- Ba₂Pd₄ZnGa₃ (space group P4̄m2): r²SCAN unscreened plasma frequency 4.64 eV, rms electron group velocity at E_F 6.06 ×10⁵ m/s, electrical resistivity times electron MFP 14.5 ×10⁻¹⁶ Ω m², lowest plasma frequency ω_p 3.57 eV, max. plasma freq. 5.10 eV, best-axis ρλ 11.8 ×10⁻¹⁶ Ω m²